Relaxed structures from a DFT study of these cases:
- (cyclopentadienyl)tris(dimethylamido)zirconium adsorbed on a full inhibitor layer of aniline (bound by aniline → C6H6N* + ½ H2; 2.7 per nm²) on bare W(110)
- the reaction [C6H5N]H* + ZrCp(NMe2)3 → [C6H5N]Zr(C5H5)(NMe2)2* + HNMe2 (ZrCp(NMe2)3 = (cyclopentadienyl)tris(dimethylamido)zirconium) at a full inhibitor layer of aniline (bound by aniline → C6H6N* + ½ H2; 2.7 per nm²) on bare W(110)
- the reaction ZrCp(NMe2)3 → C11H22N3Zr* + H* (by C-H scission; ZrCp(NMe2)3 = (cyclopentadienyl)tris(dimethylamido)zirconium) at a full inhibitor layer of aniline (bound by aniline → C6H6N* + ½ H2; 2.7 per nm²) on bare W(110)
- the reaction ZrCp(NMe2)3 → Zr(C5H5)(NMe2)2* + NMe2* (ZrCp(NMe2)3 = (cyclopentadienyl)tris(dimethylamido)zirconium) at a full inhibitor layer of aniline (bound by aniline → C6H6N* + ½ H2; 2.7 per nm²) on bare W(110)
- (cyclopentadienyl)tris(dimethylamido)zirconium adsorbed on a full inhibitor layer of aniline (bound by aniline → C6H6N* + ½ H2; 2.7 per nm²), less one molecule per cell, on bare W(110)
- the reaction ZrCp(NMe2)3 → C11H22N3Zr* + H* (by C-H scission; ZrCp(NMe2)3 = (cyclopentadienyl)tris(dimethylamido)zirconium) at a full inhibitor layer of aniline (bound by aniline → C6H6N* + ½ H2; 2.7 per nm²), less one molecule per cell, on bare W(110)

They can include metastable forms and reference structures, such as a clean host or a free molecule. Learned potentials proposed many of the starting structures, and made any amorphous part.

A slab (C29H41N6W84Zr), relaxed in r2SCAN+rVV10 with the first 42 atoms held:
161
Lattice="12.9382 0 0 -5.9863 11.47 0 0 0 27.5" pbc="T T F"
W 3.862 0.273 6
W 11.586 0.819 6
W 6.373 1.365 6
W 1.159 1.912 6
W 8.883 2.458 6
W 3.669 3.004 6
W -1.545 3.55 6
W 6.179 4.096 6
W 0.965 4.643 6
W 8.69 5.189 6
W 3.476 5.735 6
W -1.738 6.281 6
W 5.986 6.827 6
W 0.772 7.374 6
W 8.497 7.92 6
W 3.283 8.466 6
W -1.931 9.012 6
W 5.793 9.558 6
W 0.579 10.104 6
W -4.635 10.651 6
W 3.09 11.197 6
W 0 0 8.235
W 7.724 0.546 8.235
W 2.51 1.092 8.235
W 10.235 1.639 8.235
W 5.021 2.185 8.235
W -0.193 2.731 8.235
W 7.531 3.277 8.235
W 2.317 3.823 8.235
W 10.042 4.37 8.235
W 4.828 4.916 8.235
W -0.386 5.462 8.235
W 7.338 6.008 8.235
W 2.124 6.554 8.235
W -3.09 7.101 8.235
W 4.635 7.647 8.235
W -0.579 8.193 8.235
W 7.145 8.739 8.235
W 1.931 9.285 8.235
W -3.283 9.832 8.235
W 4.441 10.378 8.235
W -0.772 10.924 8.235
W 3.876 0.269 10.446
W 3.281 8.45 10.447
W 0.586 10.107 10.434
W 3.117 11.162 10.414
W 11.59 0.831 10.459
W 6.354 1.366 10.458
W 1.155 1.914 10.53
W 8.895 2.472 10.47
W 3.646 3.005 10.493
W -1.535 3.568 10.467
W 6.201 4.085 10.458
W 0.969 4.64 10.5
W 8.693 5.196 10.47
W 3.458 5.741 10.486
W -1.759 6.287 10.457
W 5.992 6.819 10.468
W 0.748 7.378 10.457
W 8.479 7.918 10.474
W -1.934 9.016 10.474
W 5.805 9.549 10.516
W -4.627 10.656 10.504
W 7.835 0.53 12.542
W 10.251 1.682 12.601
W 4.851 4.864 12.634
W 2.081 6.564 12.648
W -0.569 8.252 12.606
W -3.274 9.835 12.625
W 4.397 10.408 12.588
W 2.644 1.066 12.72
W 5.048 2.148 12.651
W -0.175 2.74 12.653
W 7.519 3.285 12.691
W 10 4.337 12.7
W -0.441 5.507 12.706
W 7.316 6.017 12.682
W -3.112 7.13 12.701
W 4.62 7.625 12.726
W 7.087 8.744 12.684
W 1.908 9.237 12.69
W -0.692 10.914 12.719
W 12.803 0.005 12.838
W 2.279 3.886 12.844
N 6.391 2.259 14.336
N 0.999 3.045 14.431
N 2.651 5.561 14.412
C 6.763 0.888 14.554
C 4.026 5.982 14.58
C -1.256 6.969 14.554
C -5.038 10.324 14.627
C 2.557 10.626 14.581
C -3.685 10.997 14.603
C 8.181 0.585 14.683
C 1.036 1.64 14.655
C -1.849 4.707 14.742
C 9.818 5.51 14.728
C 2.325 0.992 14.836
C 4.968 4.899 14.811
C 6.384 5.254 14.83
C -0.677 5.615 14.845
C -2.735 6.96 14.831
C 5.8 7.677 14.835
C 6.822 6.62 14.879
C 4.391 7.353 14.895
H -0.671 7.818 14.904
C 1.578 9.594 14.886
H 3.594 10.414 14.899
C -0.236 11.374 14.913
C -0.191 0.987 15.024
H 7.935 9.282 14.959
C 0.18 10.015 14.987
C 6.733 11.054 15.096
H 8.847 1.279 15.191
H 6.096 2.745 15.184
H 0.636 3.579 15.218
H -1.808 3.713 15.16
H 8.923 5.157 15.229
H -2.9 10.466 15.154
H 11.898 1.579 15.346
H 7.053 4.521 15.272
H 2.125 5.515 15.284
H 6.06 8.604 15.331
H 4.606 4.046 15.379
H 3.692 8.009 15.4
H 4.864 0.226 15.451
H 7.706 6.83 15.474
H -3.257 7.683 15.451
H 1.885 8.762 15.506
H -0.488 9.37 15.547
H 5.894 10.538 15.544
H 3.002 1.416 15.573
H 0.124 5.45 15.566
H 9.268 3.276 16.445
H 0.929 7.12 16.455
Zr -2.117 5.958 16.958
H 10.411 2.085 17.091
C 9.838 2.996 17.336
H 8.108 8.544 17.291
C 0.757 7.338 17.511
H -3.077 8.743 17.501
H 0.93 8.415 17.652
N 10.698 4.07 17.781
H 7.095 6.325 17.863
N 9.162 6.789 17.875
N -0.577 6.958 17.918
C -3.96 8.225 17.891
H 9.113 2.709 18.113
H 1.527 6.81 18.095
H 8.168 5.03 18.43
C 8.013 6.11 18.434
H -0.872 2.799 18.778
H -4.127 8.597 18.913
C -1.501 3.682 18.967
H -0.849 4.492 19.299
C -0.8 7.353 19.301
H -0.687 8.439 19.431
H 7.829 6.423 19.473
H -1.804 7.076 19.629
H 10.761 3.427 19.797
H -0.077 6.869 19.975

A slab (C29H41N6W84Zr), relaxed in r2SCAN+rVV10 with the first 42 atoms held:
161
Lattice="12.9382 0 0 -5.9863 11.47 0 0 0 27.5" pbc="T T F"
W 3.862 0.273 6
W 11.586 0.819 6
W 6.373 1.365 6
W 1.159 1.912 6
W 8.883 2.458 6
W 3.669 3.004 6
W -1.545 3.55 6
W 6.179 4.096 6
W 0.965 4.643 6
W 8.69 5.189 6
W 3.476 5.735 6
W -1.738 6.281 6
W 5.986 6.827 6
W 0.772 7.374 6
W 8.497 7.92 6
W 3.283 8.466 6
W -1.931 9.012 6
W 5.793 9.558 6
W 0.579 10.104 6
W -4.635 10.651 6
W 3.09 11.197 6
W 0 0 8.235
W 7.724 0.546 8.235
W 2.51 1.092 8.235
W 10.235 1.639 8.235
W 5.021 2.185 8.235
W -0.193 2.731 8.235
W 7.531 3.277 8.235
W 2.317 3.823 8.235
W 10.042 4.37 8.235
W 4.828 4.916 8.235
W -0.386 5.462 8.235
W 7.338 6.008 8.235
W 2.124 6.554 8.235
W -3.09 7.101 8.235
W 4.635 7.647 8.235
W -0.579 8.193 8.235
W 7.145 8.739 8.235
W 1.931 9.285 8.235
W -3.283 9.832 8.235
W 4.441 10.378 8.235
W -0.772 10.924 8.235
W 3.875 0.269 10.446
W 3.278 8.449 10.445
W 0.585 10.106 10.433
W 3.113 11.164 10.415
W 11.592 0.833 10.455
W 6.357 1.366 10.463
W 1.154 1.913 10.528
W 8.894 2.468 10.477
W 3.65 3.006 10.49
W -1.539 3.573 10.474
W 6.198 4.086 10.451
W 0.971 4.634 10.494
W 8.7 5.194 10.474
W 3.458 5.74 10.486
W -1.76 6.288 10.453
W 5.995 6.819 10.466
W 0.746 7.376 10.454
W 8.479 7.917 10.473
W -1.939 9.015 10.479
W 5.802 9.55 10.514
W -4.63 10.653 10.506
W 7.827 0.501 12.563
W 10.259 1.659 12.596
W 4.863 4.863 12.635
W 2.08 6.56 12.642
W -0.574 8.255 12.605
W -3.284 9.828 12.629
W 4.394 10.41 12.584
W 2.637 1.068 12.712
W 5.041 2.151 12.656
W -0.164 2.746 12.659
W 7.509 3.27 12.694
W -0.443 5.5 12.702
W 7.328 6.028 12.667
W -3.106 7.117 12.731
W 4.609 7.632 12.709
W 7.087 8.734 12.696
W 1.899 9.239 12.687
W -0.702 10.924 12.714
W 2.288 3.887 12.843
W 9.998 4.359 12.752
W 6.803 11.468 12.832
H 9.177 3.032 13.775
N 6.354 2.262 14.343
N 1.008 3.072 14.435
N 2.663 5.559 14.401
C -1.209 6.986 14.519
C 6.698 0.884 14.566
C 4.031 5.998 14.573
C -5.062 10.342 14.627
C 2.458 10.59 14.648
C -3.709 11.013 14.596
C 8.104 0.553 14.71
C 1.03 1.67 14.661
C 2.311 1.006 14.831
C -1.811 4.784 14.789
C 4.997 4.936 14.808
C 6.408 5.326 14.793
C 9.847 5.561 14.83
C -0.623 5.655 14.809
C 6.807 6.708 14.832
C -2.669 6.999 14.837
C 5.76 7.737 14.826
H -0.586 7.823 14.834
C 4.363 7.377 14.884
C 1.455 9.569 14.902
C -0.316 11.392 14.918
C -0.205 1.02 15.007
H 7.913 9.306 14.976
C 0.059 10.023 14.976
H 3.48 10.361 14.985
H -2.925 10.475 15.141
C 6.71 11.085 15.082
H 8.77 1.255 15.205
H 6.094 2.766 15.191
H 0.629 3.625 15.201
H -1.75 3.775 15.194
H 7.128 4.62 15.202
H 11.884 1.614 15.325
H 2.119 5.529 15.262
H 6.002 8.668 15.323
H 4.772 0.262 15.42
H 4.659 4.086 15.397
H 7.712 6.927 15.387
H 3.642 8.017 15.376
H 1.72 8.724 15.533
H -0.642 9.393 15.509
H 5.868 10.582 15.538
H 2.998 1.429 15.559
H 0.134 5.556 15.584
H -3.078 7.714 15.555
H 9.996 1.361 17.01
Zr 9.497 5.146 16.996
H -0.915 7.271 17.021
H 7.523 1.649 17.1
N 8.961 3.181 17.363
H 6.862 3.266 17.382
H 6.106 6.99 17.438
H 11.019 2.733 17.469
C 10.045 2.26 17.645
H 6.401 5.266 17.634
H 7.988 8.567 17.601
C 7.674 2.586 17.654
N 8.127 6.464 17.793
H 0.258 6.316 17.94
C -0.773 6.709 17.945
C 6.71 6.251 17.987
N -1.755 5.662 18.067
H -3.357 7.954 18.091
C 8.506 7.8 18.203
H 10.036 1.916 18.691
H 7.564 2.354 18.725
H -0.837 7.416 18.787
H 6.44 6.326 19.051
C -1.649 4.985 19.346
H 8.249 7.991 19.256
H -0.701 4.435 19.45
H 10.477 4.262 19.478
H -1.711 5.698 20.182

A slab (C29H41N6W84Zr), relaxed in r2SCAN+rVV10 with the first 42 atoms held:
161
Lattice="12.9382 0 0 -5.9863 11.47 0 0 0 27.5" pbc="T T F"
W 3.862 0.273 6
W 11.586 0.819 6
W 6.373 1.365 6
W 1.159 1.912 6
W 8.883 2.458 6
W 3.669 3.004 6
W -1.545 3.55 6
W 6.179 4.096 6
W 0.965 4.643 6
W 8.69 5.189 6
W 3.476 5.735 6
W -1.738 6.281 6
W 5.986 6.827 6
W 0.772 7.374 6
W 8.497 7.92 6
W 3.283 8.466 6
W -1.931 9.012 6
W 5.793 9.558 6
W 0.579 10.104 6
W -4.635 10.651 6
W 3.09 11.197 6
W 0 0 8.235
W 7.724 0.546 8.235
W 2.51 1.092 8.235
W 10.235 1.639 8.235
W 5.021 2.185 8.235
W -0.193 2.731 8.235
W 7.531 3.277 8.235
W 2.317 3.823 8.235
W 10.042 4.37 8.235
W 4.828 4.916 8.235
W -0.386 5.462 8.235
W 7.338 6.008 8.235
W 2.124 6.554 8.235
W -3.09 7.101 8.235
W 4.635 7.647 8.235
W -0.579 8.193 8.235
W 7.145 8.739 8.235
W 1.931 9.285 8.235
W -3.283 9.832 8.235
W 4.441 10.378 8.235
W -0.772 10.924 8.235
W 8.885 2.452 10.45
W 3.287 8.45 10.438
W 3.117 11.163 10.407
W 3.874 0.259 10.457
W 11.591 0.839 10.453
W 6.351 1.363 10.457
W 1.155 1.929 10.501
W 3.653 3.002 10.49
W -1.548 3.583 10.455
W 6.198 4.087 10.452
W 0.975 4.644 10.491
W 8.698 5.208 10.47
W 3.463 5.74 10.487
W -1.752 6.307 10.452
W 6.004 6.83 10.479
W 0.755 7.375 10.465
W 8.484 7.929 10.501
W -1.936 9.012 10.494
W 5.805 9.55 10.506
W 0.572 10.089 10.452
W -4.627 10.651 10.497
W 7.838 0.519 12.517
W 10.254 1.679 12.615
W 10.001 4.326 12.608
W 4.85 4.844 12.622
W 2.112 6.552 12.631
W 4.398 10.411 12.571
W 12.871 0.084 12.693
W 2.637 1.076 12.697
W 5.073 2.146 12.662
W -0.199 2.79 12.659
W 7.516 3.293 12.678
W -0.441 5.5 12.713
W 7.327 6.03 12.701
W 4.63 7.624 12.729
W -0.593 8.224 12.725
W 1.939 9.238 12.673
W -3.334 9.846 12.681
W -0.677 10.919 12.745
W 2.267 3.865 12.832
W -3.112 7.079 12.802
W 7.115 8.797 12.757
H 9.168 3.099 13.75
N 6.437 2.241 14.34
N 0.997 2.84 14.415
N 2.636 5.527 14.412
C 6.854 0.88 14.547
C 2.661 10.624 14.512
C 8.279 0.586 14.638
C 1.15 1.416 14.589
C -2.183 5.457 14.565
C 4.016 5.932 14.589
C -0.483 7.009 14.715
C -3.37 10.897 14.729
C 2.482 0.895 14.846
H 10.267 4.504 14.824
C 4.958 4.849 14.813
C -0.72 5.558 14.812
C 5.814 7.607 14.822
C -1.801 7.711 14.774
C 1.702 9.58 14.85
C -4.555 10.004 14.791
H 3.714 10.427 14.815
C 0.001 0.605 14.912
C 6.373 5.19 14.86
C 6.807 6.539 14.89
C -2.898 6.733 14.9
C 4.395 7.306 14.883
C 0.299 9.988 14.922
C 7.081 10.664 14.917
C -0.134 11.354 14.897
H 8.968 1.265 15.144
H 6.167 2.719 15.201
H 0.407 7.409 15.184
H -1.925 8.679 15.241
H 12.038 1.074 15.286
H 0.721 3.34 15.258
H 4.585 3.97 15.332
H 7.067 4.462 15.259
H 2.078 5.536 15.268
H 7.786 6.768 15.3
H 6.098 8.514 15.331
H -2.512 10.504 15.266
H 3.714 7.963 15.41
H -4.409 9.108 15.396
H 6.258 10.137 15.373
H 5.012 0.193 15.513
H 3.124 1.45 15.525
H 2.009 8.777 15.515
H -0.332 9.325 15.487
H -0.248 4.98 15.605
H 8.331 2.982 16.448
H 10.002 3.526 16.644
C 9.028 3.477 17.142
Zr -3.325 6.51 17.111
H -0.703 8.196 17.415
H 7.003 9.346 17.435
H 6.496 4.304 17.542
N 8.56 4.793 17.524
H 0.515 6.919 17.471
H 6.774 7.595 17.491
H -3.746 10.298 17.656
N -4.181 8.237 17.814
N -1.449 6.296 17.935
C 7.326 8.425 17.941
H 9.139 2.817 18.017
H -0.133 4.638 18.002
C -0.405 7.292 17.953
C 7.281 4.714 18.197
H -2.386 9.28 18.161
C -3.465 9.417 18.254
C -0.989 5.068 18.549
H 6.95 5.7 18.53
H -1.782 4.32 18.58
H -0.138 7.584 18.98
H 7.019 8.507 18.995
H 7.339 4.068 19.085
H -3.678 9.649 19.308
H -0.654 5.237 19.583
